formula; symmetry; system; method; result
orthorhombic C6H18AlCl3N2; Pnma; -; HSE06+D3; longest distance from Al to its first shell of neighbours 2.183 Å
orthorhombic Ta2Mn3Al; Cmmm; +1.2% biaxial strain in the (001) plane; DFT (PBEsol); "longest distance from Al to its first shell of neighbours 3.004 Å; strain normal to the (001) plane -0.885 %"
orthorhombic Y2GaAl4Si; Amm2; -0.75% biaxial strain in the (001) plane; r2SCAN meta-GGA; "longest distance from Al to its first shell of neighbours 3.338 Å; strain normal to the (001) plane 0.989 %"
orthorhombic TiTaCo2Al4; Pmm2; -; r2SCAN meta-GGA; longest distance from Al to its first shell of neighbours 3.012 Å
orthorhombic Zr3AlO; Cmcm; -; r2SCAN meta-GGA; longest distance from Al to its first shell of neighbours 2.928 Å
orthorhombic Fe5Al6; Immm; -0.5% biaxial strain in the (010) plane; DFT (PBEsol); "longest distance from Al to its first shell of neighbours 3.191 Å; strain normal to the (010) plane 0.502 %"